Calculated properties

r²SCAN run on ScNi4Ge2 (P42/mnm, #136), beryllium interstitial finished: volume change on inserting one Be atom = 7.8 Å3, ΔM_tot of the cell on adding one Be atom = 0.00 μB
r²SCAN run on Sr3Mg4Si4 (Immm, #71), beryllium interstitial finished: volume change on inserting one Be atom = 23.2 Å3, ΔM_tot of the cell on adding one Be atom = 0.00 μB